Simulation summary

formula; system; method; remark; energy of the slab's highest occupied state with respect to vacuum prior to reaction [eV]; lowest unoccupied energy level of the starting slab with respect to vacuum [eV]; outward dipole change Δμ per cell (TS − initial surface) [e Å]
α-cristobalite SiO2(101) with 4.9 single silanols per nm²; "reaction La-O-H* + InMe3 → La-O-InMe2* + CH4 (next cycle's ligand exchange; following O-H* + LaCp3 → O-La(C5H5)2* + CpH and then O-La(C5H5)2* + H2O → O-La(C5H5)(OH)* + CpH and then O-La(C5H5)(OH)* + H2O → O-La(OH)2* + CpH; the grafted La is bonded to two O and two OH of the surface), 1.63 nm² cell"; r²SCAN+rVV10; "the reference surface relaxed to a lower form; the starting fragment isn't quite the equation's"; -6.94; -1.27; -0.16